Simulation summary

* orthorhombic CsKAgSb (space group No. 40): HSE06 mean distance from Cs to its 15 nearest neighbours 4.095 Å